Simulation summary

formula  symmetry  system  functional  average volume per atom [A^3/atom]
Mg3Zr  P-6m2  -  DFT-r2SCAN  22.3
ScWB2  Amm2  -  DFT (LDA)  10.9
Pd-Au compound PdAu  C2/m  -  DFT-r2SCAN  16.2
gallium aluminum phosphide GaAl2P3  P3m1  -1.2% equibiaxial strain in (0001)  DFT-r2SCAN  20.0
CdIn2Se4  I422  -  optB88-vdW  28.0
ordered In0.5Al0.5Cl3  C2  -0.5% equibiaxial strain in (001)  r2SCAN+D3(BJ)  24.3
Bi2O2Te  I4/mmm  +2% uniaxial deformation along [001]  DFT-HSE06  20.3
W4S3Se5  P3m1  +1.2% biaxial strain in the (0001) plane  rVV10  20.7